First-principles data

compound  space group  theory  bulk modulus [GPa]
GaGeSe  R-3m  LDA  40